formula, space group, system, functional, remark, result
Ag5SnP2Se8, P1, close pair, DFT (PBEsol), doubtful: the reference from which the result counts may be unsound, pair interaction energy E_int (negative values indicate attraction) -0.002 eV
YHBrI, R3m, "isolated sheet, number of layers: 3", DFT-LDA, doubtful, electron affinity χ 3.9 eV
IrNi2Sb6, P-31m, -, MACE-MPA-0 (machine-learned potential), -, G_H 48.73 GPa; Young's modulus E in the Hill approximation 125.6 GPa; C11 171.1 GPa; C12 68.74 GPa; C13 78.16 GPa; C33 114.6 GPa
SrAu6Ge (11-20), R-3m, 13.7 Å thick film, HSE06 hybrid DFT, -, computed energy gap 0.0 eV
HfGe, Fm-3m, "(001) surface, 10.7 Å film", WC, -, electronic density of states near the Fermi level (within about 0.2 eV) 0.235 states/eV per atom
Sc4Au3Sn, R-3m, "(10-10) surface, 6.9 Å film", DFT (PBEsol), -, electronic density of states near the Fermi level (within about 0.2 eV) 0.936 states/eV per atom
Mn3PtS8, R-3m, "neutral missing S atom (v_S) (next to 2 Mn and 1 Pt), 24 atoms per supercell", PBEsol0, doubtful, computed largest energy gap near the Fermi level 0.404 eV; computed E_gap (HOMO-LUMO) 0.404 eV
BaPbOsO6, P312, "neutral O self-interstitial (O_i), 27-atom host supercell, chemical potentials taken from the elemental phases", DFT-LDA, doubtful: it includes the strain energy of another functional's geometry, formation energy -0.1 eV
neptunium diarsenide, P4/nmm, -, HSE06 hybrid DFT, -, total magnetic moment per atom 1.0 μB/atom
Ti4WCo3 (110), P4/mmm, 8.5 Å thick film, BEEF-vdW, -, vacuum work function 4.4 eV
Ta2Al (001), I4_1/amd, 19.4 Å thick film, HSE06 hybrid DFT, -, vacuum work function 4.6 eV
NaCuMnSe2, Cm, "Zn dopant on a Cu site (Zn_Cu), 1/6 substitution", HSE06 hybrid DFT, -, computed largest energy gap near the Fermi level 1.649 eV; computed E_gap (HOMO-LUMO) 0.000 eV
Ni2AuZn, -, "(100) slab, approximately 8 Å thick, indexed in the ordered unit cell, with Pt on the outermost Au sites", HSE12s, -, total magnetic moment per atom 0.5 μB/atom
Co5Ge3, P63/mcm, -, PET-OMat-S (machine-learned potential), -, G_H 33.57 GPa; Young's modulus E in the Hill approximation 93.66 GPa; C11 234.5 GPa; C12 146.1 GPa; C13 74.73 GPa; C33 278.2 GPa
Cd2HgTe3 (010), Imm2, 20.7 Å thick film, HSE06 hybrid DFT, -, ⟨d_NN⟩ 2.813 Å; slab thickness between the outermost nuclei 19.00 Å; shortest interatomic distance 2.776 Å
K4AgAuP2, C2/m, "neutral missing P atom (v_P), 32 atoms per supercell", r2SCAN meta-GGA, -, mean outward displacement of first-shell atoms from the defect site 0.006 Å; maximum atomic displacement in the host lattice 0.236 Å